Computed values

Ir2P in No. 225
functional: GGA-PBE
shear modulus G: 91 GPa
E-modulus: 247 GPa

NiHfB2 in No. 62
functional: r²SCAN
shear modulus G: 177.8 GPa
E-modulus: 429 GPa

NaPN2 in No. 166
functional: r²SCAN
shear modulus G: 130.9 GPa
E-modulus: 315 GPa

Ru2Re2EuB4 in No. 81
functional: GGA-PBE
shear modulus G: 96 GPa
E-modulus: 252 GPa

BaSiAs2 in No. 122
functional: r²SCAN+rVV10
shear modulus G: 27 GPa
E-modulus: 70 GPa

Na2LiNbO4 in P21
functional: r²SCAN
shear modulus G: 17 GPa
E-modulus: 45 GPa

TiTe in No. 194
functional: r²SCAN
shear modulus G: 45 GPa
E-modulus: 107 GPa

In3Ni4MnLi2 in No. 160
functional: r²SCAN
shear modulus G: 49 GPa
E-modulus: 126 GPa

BeRh6HfSc in No. 216
functional: r²SCAN
shear modulus G: 94 GPa
E-modulus: 247 GPa

Na2Nb4O19Se4 in No. 2
functional: r²SCAN+rVV10
shear modulus G: 39 GPa
E-modulus: 97 GPa

UO3 in No. 223
functional: r²SCAN+U
shear modulus G: 47.8 GPa
E-modulus: 136 GPa

PaNS in P4/nmm, no spin
functional: r²SCAN+rVV10
shear modulus G: 83 GPa
E-modulus: 213 GPa

MoWO5Cl2 in No. 2
functional: r²SCAN+rVV10
shear modulus G: 25 GPa
E-modulus: 61 GPa

PtTcTi2 in No. 225
functional: r²SCAN
shear modulus G: 86 GPa
E-modulus: 227 GPa

MoVNaO6 in No. 8
functional: r²SCAN
shear modulus G: 36 GPa
E-modulus: 89 GPa

Ta2KCsO6 in No. 12
functional: r²SCAN
shear modulus G: 26 GPa
E-modulus: 68 GPa

HoCoBS in P4/nmm
functional: GGA-PBE
shear modulus G: 75 GPa
E-modulus: 181 GPa

PbHgSr in No. 156
functional: r²SCAN
shear modulus G: 15 GPa
E-modulus: 40 GPa

Rh3LaB in No. 221
functional: r²SCAN
shear modulus G: 69 GPa
E-modulus: 184 GPa

RhEuSi in No. 109
functional: r²SCAN
shear modulus G: 24 GPa
E-modulus: 66 GPa

CoTa2C in No. 194, spin-restricted
functional: r²SCAN
shear modulus G: 92 GPa
E-modulus: 245 GPa

MgYB4 in No. 65
functional: r²SCAN
shear modulus G: 151 GPa
E-modulus: 345 GPa

Ru3MoNb4 in No. 229
functional: GGA-PBE
shear modulus G: 69 GPa
E-modulus: 188 GPa

ZnLiPS4 in No. 82
functional: GGA-PBE
shear modulus G: 16 GPa
E-modulus: 40 GPa